Computed values

r2SCAN gives an O atom (bonded to 2 Ga and 1 Zn at 1.86 to 2.20 Å) in low-density a-InGaZnO4 (ρ = 5.53 g/cm³) (defect-free, quenched sample 4) (remark: such values missed their lab check; a learned potential made the glass) a ¹⁷O NMR quadrupolar coupling parameter C_Q of 6.43 MHz and a quadrupolar asymmetry parameter ηQ of 0.30.